First-principles data

Formula & Space group & Case & Theory & Strain normal to the (001) plane [%] \\
\hline
ThSbTe & #129 & (001) biaxial strain, ε = +1% & r²SCAN & -0.809 \\